Computed values

a Pbcn GeO₂ (110) slab model (α-PbO₂ prototype, 4 cation layers, no substrate) (Miller indices referred to a 4.3 × 5.3 × 4.8 Å cell, 2 HF adsorbed per 33 Å² surface cell on each side) was studied in r²SCAN+rVV10 (remark: not checked against measurements), where its surface stress σs parallel to the 4.77 Å side of the cell (+ tensile, − compressive) equals -1.57 N/m, its τ⊥ (surface stress normal to the 4.77 Å cell edge, tension positive) equals -0.04 N/m and its abs. shear surface stress (along the 4.77 Å cell axis) equals 0.00 N/m.